Simulation summary

With r²SCAN+rVV10 with HSE06 band edges, we obtain for phosphorus at the selenium position (P_Se) in lanthanum diselenide (LaSe2) (P21/c) (at (0.5, 0.68, 0.38), Wyckoff 4e, for the growth condition that minimizes the defect's E_f) a formation energy with Fermi level in mid gap of 0.26 eV. With r²SCAN with HSE06 band edges, we obtain for S vacancy in Cu4CdZnSn2S8 (P-42m) (site 4n at 0.26 0.26 0.14, in the growth that favours it most) (remark: further charges may be stable) a formation energy with Fermi level in mid gap of 0.84 eV.